Calculated properties

When the ordered In0.5Ga0.5S0.5Se0.5 (100) surface (#10) (9.4 Å thick) is calculated with LDA (remark: doubtful: it includes the strain energy of another functional's geometry), the surface energy is 0.54 J/m2. We ran PBEsol on the GaNiPdTi (110) surface (#216) (8.5 Å thick) and found that its surface energy is 1.71 J/m2. When the (110) surface of Sr2AgGa (P4/mmm) (5.4 Å film) is calculated with HSE06 (remark: doubtful: it includes the strain energy of another functional's geometry), the surface energy is 0.43 J/m2. When the NbZr2HfN4 (110) surface (#123) (4.5 Å thick) is calculated with HSE03 (remark: doubtful: it includes the strain energy of another functional's geometry), the surface energy is 1.48 J/m2.